Within HSE06 hybrid DFT, the V_N–Sc_Ga center in wurtzite GaN (P63mc) (charge -1, spin 1, about Cs symmetry, nucleus: Ga with 4 N at 1.92 to 1.95 Å, 5.42 Å from the atom with the most spin, mean of 2 alike) (remark: the ground state is unsure) is found to have a C_Q(⁶⁹Ga) of -5.68 MHz, a η_Q of 0.46, a net unpaired spin inside the atomic Voronoi polyhedron of 0.010 electrons, a s contribution to the site's PAW-sphere spin magnetisation of 0.004 electrons, a site-projected net spin of p character (PAW sphere) of 0.005 electrons and an atomic d spin population ρ_d (PAW sphere) of 0.001 electrons.

A Zn atom (bonded to 4 O; 2.60 Å from the defect) at interstitial H (charge +1; as a hydroxyl; nearest metals Zn at 2.3 Å, Zn at 2.4 Å, Zn at 2.5 Å, Zn at 2.6 Å and Zn at 3.1 Å) in indium zinc oxide (amorphous, 1 In per 5 Zn) was studied in r2SCAN meta-GGA (remark: not checked against measurements; a learned potential made the glass; without the cell's charged background, about 0.2 eV higher per unit of positive charge; with the core hole its sign may differ), where its initial-state contribution to the Zn 1s binding energy shift from the average over Zn atoms in the defect-free film equals 0.02 eV and its initial-state Zn 1s core-level binding energy shift relative to the same atom in the defect-free structure equals 0.05 eV.

an isolated Co adatom on Cl-terminated Si(100)-(2×1) (one Cl per dimer atom) was studied in DFT (PBEsol) (remark: the same calculation in r2SCAN+rVV10 missed its lab check on barriers; it lies within the top layers, so is no ordinary adatom; the saddle lies beneath the surface; functionals disagree on its spin), where its activation energy for adatom hopping along the easiest direction equals 1.345 eV.

Within PBEsol on HSE06 geometries, a Hf_Ge center in quartz-type GeO2 (charge +1, spin 1/2, about C1 symmetry, nucleus: Hf with 4 O at 1.90 to 2.11 Å, part of the defect, 2.11 Å from the atom with the most spin) (remark: the isotropic part lacks core polarization) is found to have a Hf-177 isotropic HFCC of -21.7 MHz and a dipolar ¹⁷⁷Hf hyperfine coupling constant T (A∥ = a_iso + 2T) of -0.32 MHz.

Within r2SCAN meta-GGA, vacancy-mediated migration of Sn in Ti3SiC2 (P63/mmc) (substituting for Si, as a complex with a vacant Si site) is found to have a Bader charge on Sn in the most stable configuration of -0.83 e, a m_Sn, lowest-energy state of 0 Bohr magnetons, a relaxation volume Ω_rel of the lowest-energy state of 8.0 Å³, a minimum Sn-Ti distance in the ground state of 2.72 Å and a minimum Sn-Si distance in the ground state of 2.98 Å.

An O atom (bonded to 3 In; 3.24 Å from the defect) at interstitial H (charge -1; as a hydroxyl; nearest metals Ga at 2.6 Å, Ga at 2.6 Å, In at 2.6 Å, Ga at 2.6 Å and In at 2.7 Å) in a-In–Ga–Zn–O with cation ratio In:Ga:Zn = 3:2:1 was studied in r2SCAN meta-GGA (remark: not checked against measurements; a learned potential made the glass; it may ionize in a larger cell; metals trap two of the electrons, and in HSE06 such forms are almost never as stable as charge +1; without the cell's charged background, about 0.2 eV higher per unit of positive charge; with the core hole its sign may differ), where its initial-state contribution to the O 1s binding energy shift from the average over O atoms in the defect-free film equals -0.54 eV and its initial-state O 1s core-level binding energy shift relative to the same atom in the defect-free structure equals -0.17 eV.

the fourth intermediate in the aqueous cleavage of the Si-O bond of SiF3-OGa(OH)2(H2O) (a cluster model of a silicate of Ga) by F⁻ (3 further explicit waters, etchant at 1 mol/L, associative path; at this point: adduct) was studied in ωB97M-V/SMD//B3LYP-D4, where its WBI of the Si–O bond to the leaving group equals 0.41, its IAO atomic charge at the Si centre equals 1.98 e and its IAO partial charge of the leaving oxygen atom equals -0.81 e.

Within r2SCAN-D4/SMD//B3LYP-D4, the aqueous oxidation of the Ge-H bond of GeH2(GeH3)-H (a cluster model of germanium) by H2O2 with HCl (3 further explicit waters, etchant at 1 mol/L, its parts already together, one-step oxidation) (remark: this method missed its lab check; B3LYP-D4 and ωB97M-V disagree, so the saddle may be misplaced; ωB97M-V's barriers for Ge and SiGe are far above those from measured etch rates) is found to have a Gibbs free energy barrier at 25 °C (largest rise from the reactants or any preceding minimum) of 75.7 kJ mol⁻¹ and a common logarithm of the transition-state theory (TST) rate per bond per second with 1 molar pre-associated etchant at 25 °C of -0.5.

the third intermediate in the aqueous cleavage of the Si-N bond of SiF3-N(CH3)SiH3 (a cluster model of SiCN) by water (helped by H3PO4) (3 further explicit waters, etchant at 1 mol/L, associative path; at this point: adduct) was studied in ωB97M-V/SMD//B3LYP-D4, where its WBI of the Si–N bond to the leaving group equals 0.45, its IAO atomic charge at the Si centre equals 1.92 e and its IAO partial charge of the leaving nitrogen atom equals -0.78 e.

Within PBEsol ΔSCF on r2SCAN+rVV10 geometries, a Hf atom (in C6H16HfN2; bonded to 2 N, and to 4 O of the surface) of the adsorbed product of the step O-H* + O-Hf(NEtMe)3* → (O)2Hf(NEtMe)2* + HNEtMe (earlier: Hf(NEtMe)4 binds at O-H and loses NEtMe as HNEtMe) on hydroxylated (-111) face of monoclinic-phase ZrO2 bearing 4.5 bridging OH groups per square nanometer (surface concentration Γ = 0.75 nm⁻²) (remark: not checked against measurements; the product may have lower forms; less sure for a transition metal in a compound) is found to have a ΔE_B(Hf 4f7/2) relative to Hf with 4 N nearest neighbors in gas-phase Hf(NEtMe)4 of -0.21 eV.

Within rev-vdW-DF2, N2O* → NO* + N* on Rh(111) precovered with 3.0 PF3/nm² (surface cell area 1.01 nm²) (remark: not checked against measurements) is found to have a reaction energy at infinite separation of the adsorbed species of -1.90 eV.

the entrance-channel complex of the gas-phase NbHF4 + AlH3 → NbH2F3 + AlH2F exchange reaction (singlet state) was studied in ωB97X-D3(BJ), where its relative entropy at 298 K and 1 bar (vs. separated reactants) equals -151.1 J/(mol K), its additional inter-reactant Nb–Al bond distance equals 2.86 Å, its Nb-Al Mayer bond order (extra bond between the reactants) equals 0.41, its additional inter-reactant H–Al bond distance equals 1.71 Å, its H-Al Mayer bond order (extra bond between the reactants) equals 0.44 and its Σq_Hirshfeld (atoms of reactant 1) equals 0.02 e.

Si on Nb's site in NbAl3 (I4/mmm) (rich limits set by the pure elements or spontaneous vacancies, ignoring other compounds) was studied in r2SCAN meta-GGA (remark: not checked against measurements), where its defect formation energy of dissolved Si, Nb-rich chemical potentials, bulk Si reference equals 4.51 eV and its defect formation energy of dissolved Si, Al-rich chemical potentials, bulk Si reference equals 2.58 eV.

A surface Al atom (bonded to 3 O, and to F of the adsorbate; 0.5 Å above the adsorbate-free surface's top heavy atom) beside the adsorbed product of the step WF5* → WF4* + F* (earlier: WF6 dissociates at its bond to F) on clean (0001)-oriented α-Al2O3 surface (surface concentration Γ = 0.73 nm⁻²) was studied in PBEsol ΔSCF on r2SCAN+rVV10 geometries (remark: its lab check passed, but had no case like this; its calibration, in a metal, may not carry over; the product may have lower forms), where its Al 2p3/2 core-level binding energy (CLBE, from the surface's pre-adsorption vacuum level, aligned to one measured peak) equals 77.56 eV.

Within DD-r2SCAN, the Ta_Hf–In_Hf center in monoclinic HfO2 (P21/c) (most favourable atomic arrangement for each defect charge) (remark: not checked against measurements) is found to have an acceptor ionization energy (0/−) of 5.22 eV, a d(E_T − E_V)/dp, 0/-1 level of 26 meV/GPa and a pressure coefficient of E_C − ε(0/-1) of -18 meV/GPa.

The etch step (*Ge)GeF3 + *Ge-F → *Ge + *Ge + GeF4(g) (GeF4 leaving, with a neighbour's F; once the site has reacted with 2 F2) on F-Ge(110) surface with each top Ge atom singly terminated (1.36 nm² surface cell) was studied in HSE06-D3(BJ)//r2SCAN+rVV10 with a ωB97M-V cluster correction (remark: r2SCAN+rVV10 missed its lab check on desorption; may include the relief of strain in an etched pit; other bonds change too), where its ΔE_r (final state: separated products) equals 0.68 eV.

Within r2SCAN meta-GGA, an Os_Ni center in Ni3Si (Pm-3m) (remark: not checked against measurements) is found to have an Os impurity formation energy, referenced to bulk Os and bulk Ni of 1.26 eV.

Li on W's site in W (Pm-3n) (the lowest of the inequivalent sites) was studied in RPBE on r2SCAN geometries (remark: not checked against measurements), where its heat of solution of Li from bulk lithium equals 1.93 eV.

Within HSE06 hybrid DFT, the Y_Zr–N_O center in zircon (ZrSiO4) (charge 0, spin 1, about Cs symmetry, nucleus: O with 1 Si at 1.58 Å, 1 Zr at 2.16 Å and 1 Y at 2.38 Å, 2.61 Å from the atom with the most spin) is found to have an isotropic part of the ¹⁷O hyperfine tensor of -3.00 MHz, an electron–nuclear dipolar coupling constant T for ¹⁷O (A∥ = A_iso + 2T) of -2.88 MHz, a ¹⁷O quadrupolar coupling constant C_Q of -3.03 MHz, a η_Q of 0.56, a net unpaired spin inside the atomic Voronoi polyhedron of 0.043 electrons and a s contribution to the site's PAW-sphere spin magnetisation of 0.001 electrons.

A Be_Ti center in TiC (Fm-3m) was studied in r2SCAN meta-GGA, where its Bader charge on Be equals 1.68 e, its local magnetic moment on Be equals 0 Bohr magnetons, its defect relaxation volume equals 2.2 Å³ and its shortest Be-C interatomic distance equals 1.86 Å.

One H2 molecule in La2Si2O7 glass (at rest in the lowest-energy site of one cell, centered 2.59 Å from the nearest atom of the pristine glass, shortest contact H–O 2.36 Å) was studied in r2SCAN+rVV10 (remark: a learned potential made the glass), where its largest harmonic wavenumber of the guest species with the host immobilized equals 4280 1/cm, its guest harm. vib. freq. (2nd highest, glass fixed) equals 620 1/cm, its guest harm. vib. freq. (3rd highest, glass fixed) equals 460 1/cm, its 4th largest harmonic wavenumber of the guest species with the host immobilized equals 410 1/cm, its 5th largest harmonic wavenumber of the guest species with the host immobilized equals 320 1/cm and its 6th largest harmonic wavenumber of the guest species with the host immobilized equals 230 1/cm.

the reaction Sc(Me-amd)Cp2(g) + 1/3 Si3H8(g) → ScSi(s) + 2 CpH(g) + C2H4(g) + 2 HCN(g) + 11/6 H2(g) (Me-amd: N,N'-dimethylacetamidinate) was studied in RPBE//rev-vdW-DF2 (remark: this method missed its lab check, putting depositions too far uphill), where its electronic energy change of the reaction, ΔE equals 5.06 eV, its Gibbs free energy of reaction at 200 °C and 1 bar partial pressure of each gas equals 0.85 eV, its Gibbs free energy of reaction at 300 °C and 1 bar partial pressure of each gas equals 0.09 eV and its Gibbs free energy of reaction at 400 °C and 1 bar partial pressure of each gas equals -0.68 eV.

The reaction Si-OH + CH3OH → Si-OCH3 + H2O of one molecule with one Si-OH bond in amorphous SiO2 with one OH group to six Si (modelled as Si36O75H6) (at the bond with the lowest transition state found) was studied in r2SCAN+rVV10 (remark: barely checked against measurements; the glass is a bond-switching model; probably about 0.2 eV too low, to judge by coupled cluster on molecules), where its activation barrier ΔE‡ referenced to the molecule's most stable precursor state at the bond equals 0.92 eV.

Within r2SCAN+rVV10, a NH-decorated O vacancy near the interface of amorphous Al2O3 on a MoS2 monolayer (1.5 angstroms inside the Al2O3 (amorphous) from interface 1) (remark: one site in one model; shallow levels aren't counted) is found to have a stable charge state q for all Fermi levels in the gap of the MoS2 monolayer of 0.00 e.